Computed values

DFT-HSE06 run on CrSnSe4 (space group C2/m) finished: theoretical band-gap energy = 0.0 eV
DFT-r2SCAN run on Y2Sc2CBi2 (space group I4/mmm) finished: unscreened plasma energy of the conduction electrons = 2.69 eV, smallest principal Drude plasma energy ħω_p = 2.53 eV, position of the lowest plasmon resonance = 15.04 eV, solar absorptance αs (opaque) = 58 %, visible light transmission (VLT) through a 10 nm film = 42 %, width of the hyperbolic region = 0.00 eV
DFT-r2SCAN run on CuInGa5 (space group P4/mmm) finished: width of the hyperbolic region = 0.00 eV, average interband contribution to Im(ε) in the 800–2500 nm range = 82
DFT-r2SCAN run on Cu3AsS4 (space group I-42m) finished: color coordinate L* = 62, CIELAB a* (+ red, − green) = 1, b* = -3, C* value in CIELAB color space = 3
DFT-r2SCAN run on CaLaRh2Al4 (space group Amm2) finished: real permittivity ε′ at 633 nm = -3.3, imaginary permittivity ε″ at 633 nm = 12
r²SCAN+rVV10 run on KUS2 (space group R-3m) finished: unsigned on-site spin magnetic moment (U, w/ SOC) = 2.37 μ_B, total spin moment M_spin with spin–orbit coupling (SOC) = 2.89 μB per formula unit
DFT-r2SCAN run on Au7Al2Sn2 (space group P-1) finished: single-crystal elastic constant C11 = 130 GPa, single-crystal elastic constant C12 = 77.8 GPa, single-crystal elastic constant C13 = 76.4 GPa, single-crystal elastic constant C22 = 117 GPa, single-crystal elastic constant C23 = 87.6 GPa, single-crystal elastic constant C33 = 130 GPa
r²SCAN+rVV10 run on LaVSe4 (space group P-1) finished: mean atoms-in-molecules (AIM) basin volume for La = 22.3 Å³, mean atoms-in-molecules (AIM) basin volume for V = 10.5 Å³, mean atoms-in-molecules (AIM) basin volume for Se = 35.3 Å³
DFT-r2SCAN run on K3MnO3Se (space group R3c) finished: enthalpy of formation = -1.7 eV/atom
DFT-r2SCAN run on CoRh7 (space group Fm-3m) finished: single-crystal elastic constant C11 = 380 GPa, single-crystal elastic constant C12 = 212 GPa, single-crystal elastic constant C44 = 188 GPa
DFT-r2SCAN run on BiMgPtO6 (space group P42nm) finished: closest Pt–O contact distance = 1.94 Å, closest Mg–O contact distance = 2.04 Å, closest Bi–O contact distance = 2.10 Å
r²SCAN+U run on Y3VO6 (space group Cmc21) finished: compression modulus = 131 GPa
r²SCAN+U+rVV10 run on InVF2 (space group R-3m) finished: enthalpy of formation = -2.0 eV/atom
DFT-r2SCAN run on Zr2Mn3Fe (space group Ama2) finished: maximum spin moment within an atomic sphere = 3.16 μ_B, min E(other magnetic orders) − min E(altermagnetic orders) = -32 meV per magnetic atom
DFT-r2SCAN run on Ca3Al2(SeO3)6 (space group R-3c) finished: closest Se–O contact distance = 1.66 Å, closest Al–O contact distance = 1.90 Å, closest Ca–O contact distance = 2.44 Å
r²SCAN+rVV10 run on AgPdSbSe3 (space group P212121) finished: closest Pd–Se contact distance = 2.43 Å, closest Ag–Se contact distance = 2.57 Å, closest Sb–Se contact distance = 2.63 Å
DFT-r2SCAN run on Y5ON4 (space group Immm) finished: single-crystal elastic constant C11 = 332 GPa, single-crystal elastic constant C12 = 83.0 GPa, single-crystal elastic constant C13 = 88.0 GPa, single-crystal elastic constant C22 = 345 GPa, single-crystal elastic constant C23 = 84.5 GPa, single-crystal elastic constant C33 = 322 GPa
r²SCAN+U run on K3NiOs2O9 (space group P-3m1) finished: closest Os–O contact distance = 1.84 Å, closest Ni–O contact distance = 2.07 Å, closest K–O contact distance = 2.73 Å
DFT-r2SCAN run on Ti3GaH (space group Pm-3m) finished: number of electrons in occupied 3d states per Ti atom = 3.0, occupied Ti 3d band centre relative to EF = -1.54 eV, number of electrons in occupied 4s states per Ga atom = 1.2, occupied Ga 4s band centre relative to EF = -7.02 eV, number of electrons in occupied 4p states per Ga atom = 2.8, occupied Ga 4p band centre relative to EF = -2.62 eV
r²SCAN+rVV10 shifted to the HSE06 gap run on Rb2TbDyS4 (space group P2/m) finished: zero-frequency electronic refractive index = 2.16, optical permittivity ε_opt = 4.65, refractive index n (λ = 589 nm) = 2.26, birefringence in the long-wavelength limit = 0.089, birefringence Δn at 589 nm = 0.112, V-number = 15
DFT-r2SCAN run on Ta2NbWCo2 (space group Fmm2) finished: mean atoms-in-molecules (AIM) basin volume for Ta = 15.3 Å³, mean atoms-in-molecules (AIM) basin volume for Nb = 14.1 Å³, mean atoms-in-molecules (AIM) basin volume for W = 18.3 Å³, mean atoms-in-molecules (AIM) basin volume for Co = 13.4 Å³
DFT-r2SCAN run on W6Mn7 (space group R-3m) finished: density of states at the Fermi level with spin-orbit coupling = 0.71 per eV per atom, cohesive energy including spin-orbit coupling = 5.14 eV/atom
r²SCAN+rVV10 run on AgTeSe3 (space group C2/m) finished: atomic volume = 28 Å3/atom
DFT-r2SCAN run on InSn4S5 (space group I4/m) finished: number of electrons in occupied 5s states per In atom = 1.4, occupied In 5s band centre relative to EF = -4.39 eV, number of electrons in occupied 5p states per In atom = 1.3, number of electrons in occupied 5s states per Sn atom = 1.9, occupied Sn 5s band centre relative to EF = -6.21 eV, number of electrons in occupied 5p states per Sn atom = 1.6